DFT results

- hexagonal SnBi (P63/mmc): r2SCAN+rVV10 volume per atom 37.2 Å3/atom
- tetragonal FeAl2B2 (P4/mbm): r2SCAN formation energy per atom -0.13 eV atom⁻¹
- tetragonal ordered Hf0.5Ti0.5O2 (I-4m2): r2SCAN theoretical density 6.33 g/cc, E_coh 7.26 eV atom⁻¹ [experiment: Hf0.5Ti0.5O2 (Pbcn): density 7.21 g/cm³]
- orthorhombic FeNi2Pd3 (Cmmm): r2SCAN formation energy per atom -0.07 eV atom⁻¹
- tetragonal TiTaW3Cd (P4/nmm): PBEsol formation energy per atom -0.07 eV atom⁻¹
- orthorhombic YSn3 (Amm2): r2SCAN calculated electronic band gap 0.00 eV
- Ni2GeRe2TeO14 (P-31c): r2SCAN+U+rVV10 modulus of rigidity (G) 41 GPa, Young's modulus (Y) 102 GPa
- trigonal Y4Cu33(0001) (P-3m1): r2SCAN surface formation energy 1.37 J/m2
- cubic Ba2ScSbO6 (Fm-3m): r2SCAN theoretical density 6.42 g/cc, formation energy with respect to competing phases -126 meV per atom, E_coh 5.72 eV atom⁻¹ [experiment: Ba2ScSbO6 (tetragonal): density 6.54 g/cm³]
- tetragonal Y4Ge2N (I4/mmm): r2SCAN modulus of rigidity (G) 53 GPa, Young's modulus (Y) 132 GPa
- orthorhombic lithium gallium selenide: r2SCAN+rVV10 (remark: no self-trapped carrier was found) self-trapped hole (STH) binding energy 0.00 eV
- tetragonal Rb3GdSc2O6 (I-42d): r2SCAN modulus of rigidity (G) 15 GPa, Young's modulus (Y) 40 GPa
- trigonal GaSn3I5Cl4 (P-3): DD-RSH-CAM with spin-orbit coupling calculated difference between the lowest direct and fundamental band gaps (E_dir − Eg) in DD-RSH-CAM 0.00 eV
- NbO(PO4) (P4/n), (001) surface: r2SCAN+rVV10 VBM depth below vacuum (semi-local functional) 9.36 eV, electron affinity Eea calculated with a semilocal XC functional 5.59 eV
- orthorhombic Ca2WTeO8 (Pnc2): r2SCAN bulk modulus K 96 GPa
- cubic Ca2Au2O7 (Fd-3m): r2SCAN magnetic moment 0.00 μB per atom